First-principles data

At the r²SCAN level, Hf3ZrO8 (P1) shows an elastic shear modulus of 100 GPa and a Young modulus of 258 GPa.